DFT results

P on Si's site near the interface of nitrided SiO2 on the polar faces of 4H-SiC, 0.7 Å into the 4H-SiC from interface 1, the Si face, (0001), of 4H-SiC against nitrided SiO2 by TASK (remark: one site in one model; shallow levels aren't counted) -> favoured charge state with the Fermi energy at the 4H-SiC VBM 1 e, lowest-formation-energy charge state at the 4H-SiC conduction band minimum -1 e